Compound, Symmetry, Functional, Result
GeNbTe, "P4/nmm, #129", r2SCAN+rVV10, zz component of the Ge electric-field-gradient tensor in its principal axis system -13.1 ×10²¹ V/m²; asymmetry parameter η of the Ge EFG tensor 0.00; magnitude of the Ge quadrupole coupling constant 61.9 MHz; highest Ge NQR frequency 10.3 MHz; zz component of the Nb electric-field-gradient tensor in its principal axis system -2.52 ×10²¹ V/m²; asymmetry parameter η of the Nb EFG tensor 0.00
ZnBrCl, "Cmc2_1, #36", r2SCAN+rVV10, zz component of the Zn electric-field-gradient tensor in its principal axis system -0.94 ×10²¹ V/m²; asymmetry parameter η of the Zn EFG tensor 0.26; magnitude of the Zn quadrupole coupling constant 2.77 MHz; highest Zn NQR frequency 0.820 MHz; zz component of the Br electric-field-gradient tensor in its principal axis system -26.9 ×10²¹ V/m²; asymmetry parameter η of the Br EFG tensor 0.54
RhNb2Te6, "C2/m, #12", r2SCAN+rVV10, zz component of the Rh electric-field-gradient tensor in its principal axis system -3.96 ×10²¹ V/m²; asymmetry parameter η of the Rh EFG tensor 0.22; zz component of the Nb electric-field-gradient tensor in its principal axis system 5.93 ×10²¹ V/m²; asymmetry parameter η of the Nb EFG tensor 0.54; magnitude of the Nb quadrupole coupling constant 45.9 MHz; highest Nb NQR frequency 7.46 MHz
SrAl2P2O8F2, "P2_12_12_1, #19", r2SCAN, zz component of the Sr electric-field-gradient tensor in its principal axis system 11.3 ×10²¹ V/m²; asymmetry parameter η of the Sr EFG tensor 0.15; magnitude of the Sr quadrupole coupling constant 83.3 MHz; highest Sr NQR frequency 13.9 MHz
BiAu2BaSb, "P2_1/m, #11", r2SCAN+rVV10, zz component of the Ba electric-field-gradient tensor in its principal axis system -2.39 ×10²¹ V/m²; asymmetry parameter η of the Ba EFG tensor 0.67; magnitude of the Ba quadrupole coupling constant 13.6 MHz; highest Ba NQR frequency 7.30 MHz; zz component of the Bi electric-field-gradient tensor in its principal axis system -14.1 ×10²¹ V/m²; asymmetry parameter η of the Bi EFG tensor 0.35
AgCuS2O8, "R-3, #148", r2SCAN+U, zz component of the Ag electric-field-gradient tensor in its principal axis system 4.24 ×10²¹ V/m²; asymmetry parameter η of the Ag EFG tensor 0.00; zz component of the Cu electric-field-gradient tensor in its principal axis system -1.73 ×10²¹ V/m²; asymmetry parameter η of the Cu EFG tensor 0.00; magnitude of the Cu quadrupole coupling constant 9.23 MHz; highest Cu NQR frequency 4.61 MHz
KLa(SO4)2·H2O, "P3_221, #154", r2SCAN, zz component of the K electric-field-gradient tensor in its principal axis system -2.38 ×10²¹ V/m²; asymmetry parameter η of the K EFG tensor 0.00; magnitude of the K quadrupole coupling constant 3.47 MHz; highest K NQR frequency 1.74 MHz; zz component of the La electric-field-gradient tensor in its principal axis system 4.23 ×10²¹ V/m²; asymmetry parameter η of the La EFG tensor 0.98
CrZr10Sb4As, "I422, #97", r2SCAN, zz component of the Cr electric-field-gradient tensor in its principal axis system 5.02 ×10²¹ V/m²; asymmetry parameter η of the Cr EFG tensor 0.00; magnitude of the Cr quadrupole coupling constant 18.2 MHz; highest Cr NQR frequency 9.10 MHz; zz component of the Sb electric-field-gradient tensor in its principal axis system 12.0 ×10²¹ V/m²; asymmetry parameter η of the Sb EFG tensor 0.98
UCuAcS5, "C2/c, #15", r2SCAN+rVV10, zz component of the Cu electric-field-gradient tensor in its principal axis system 0.70 ×10²¹ V/m²; asymmetry parameter η of the Cu EFG tensor 0.41; magnitude of the Cu quadrupole coupling constant 3.73 MHz; highest Cu NQR frequency 1.91 MHz; zz component of the Ac electric-field-gradient tensor in its principal axis system 37.9 ×10²¹ V/m²; asymmetry parameter η of the Ac EFG tensor 0.28
IrRuSr2Si2, "P-4m2, #115", r2SCAN, zz component of the Sr electric-field-gradient tensor in its principal axis system -3.06 ×10²¹ V/m²; asymmetry parameter η of the Sr EFG tensor 0.03; magnitude of the Sr quadrupole coupling constant 22.6 MHz; highest Sr NQR frequency 3.76 MHz; zz component of the Ru electric-field-gradient tensor in its principal axis system 5.81 ×10²¹ V/m²; asymmetry parameter η of the Ru EFG tensor 0.00
PaAgSrS4, "Imma, #74", r2SCAN+rVV10, zz component of the Ag electric-field-gradient tensor in its principal axis system -5.10 ×10²¹ V/m²; asymmetry parameter η of the Ag EFG tensor 0.76; zz component of the Sr electric-field-gradient tensor in its principal axis system -4.28 ×10²¹ V/m²; asymmetry parameter η of the Sr EFG tensor 0.43; magnitude of the Sr quadrupole coupling constant 31.6 MHz; highest Sr NQR frequency 5.18 MHz
BiIn2Te, "Cmcm, #63", r2SCAN+rVV10, zz component of the Bi electric-field-gradient tensor in its principal axis system -6.38 ×10²¹ V/m²; asymmetry parameter η of the Bi EFG tensor 0.47; magnitude of the Bi quadrupole coupling constant 65.1 MHz; highest Bi NQR frequency 10.7 MHz; zz component of the Te electric-field-gradient tensor in its principal axis system 15.3 ×10²¹ V/m²; asymmetry parameter η of the Te EFG tensor 0.24